Computed values

ZrTaSi (Pnma)
functional: r2SCAN
Zr 4d contribution to N(EF) in states per eV per Zr atom: 0.61
Ta 5d contribution to N(EF) in states per eV per Ta atom: 0.73
Si 3p contribution to N(EF) in states per eV per Si atom: 0.13